Simulation summary

At the DFT-PBE level, In2AlAs2Sb in I-4m2, no. 119 shows an E_f of -0.23 eV atom⁻¹.
According to DFT-PBE, Pt2BC2 in I4/mmm, no. 139 has an E_f of 0.93 eV atom⁻¹.